DFT results

## bare, unpassivated amorphous Al₂O₃, surface Al atom (bonded to 4 O; 2.4 Å below the adsorbate-free surface's top heavy atom) beside reacted HfCl4 (split into Cl3Hf (on Al and O) and Cl (on Al)), areal coverage of 0.90 per square nanometer
r2SCAN ΔSCF on r2SCAN+rVV10 geometries results
remark: its lab check passed, but had no case like this; one small patch, and a learned potential made the glass; its calibration, in a metal, may not carry over; other products may be lower
core-level Al 2p3/2 binding energy (from the vacuum level of the adsorbate-free surface, calibrated to one measured line): 80.43 eV